DFT results

Ca2PtBi3 in R32 by BEEF-vdW (remark: doubtful: this method may have relaxed the cell to another structure than the given one) → ΔHf -0.4 eV/atom
Ta2Nb2V2AsP5 in Cm by DFT (r2SCAN) → ΔHf -0.9 eV/atom
Pd5InSb in P4/mmm by hybrid DFT (HSE06) → ΔHf -0.7 eV/atom
ZnTa2O6 in P42/mnm by OFR2 (remark: doubtful: it includes the strain energy of another functional's geometry) → ΔHf -2.6 eV/atom
Pb5SSeTe3 in R3m by optB88-vdW (remark: doubtful: it includes the strain energy of another functional's geometry) → ΔHf -0.5 eV/atom
CaAg2P in Cm by PET-OMat-S (machine-learned potential) → ΔHf -0.4 eV/atom
Cs3As in Fm-3m by MS0 → ΔHf -0.3 eV/atom
L12 Cu3Al in Pm-3m by rSCAN (remark: doubtful: it includes the strain energy of another functional's geometry) → ΔHf -0.2 eV/atom; vs experimental value: Cu3Al (phase not stated): formation enthalpy -16.8 kcal/mol (298 K)
V4NbC4 in I4/m by PET-OMat-S (machine-learned potential) → ΔHf -0.5 eV/atom
Y2CoPdC in P4/mmm by DFT (r2SCAN) → ΔHf -0.6 eV/atom
AgIn2Au in I4mm by optB88-vdW (remark: doubtful: it includes the strain energy of another functional's geometry) → ΔHf 0.0 eV/atom
BaSr3Cl4I4 in I4mm by hybrid DFT (HSE06) → ΔHf -2.3 eV/atom